DFT results

Calculations on B at a Σ = 11 (113)[1-10] symmetric tilt GB in body-centred cubic W (solute coverage of one atom per 1.00 nm²) with RPBE (remark: the same calculation in r2SCAN missed its lab check) yield a min E_seg vs. interstitial solute in bulk W (E_seg < 0: segregation favored) of -4.12 eV.